Simulation summary

Within r2SCAN+U+rVV10, monoclinic Ag1 Br5 Mn1 Tl1 (space group C2/c) is found to have a net magnetization of 0.50 μB/atom.
Within r2SCAN, EuMn4Al8 (space group I4/mmm) is found to have a net magnetization of 0.36 μB/atom.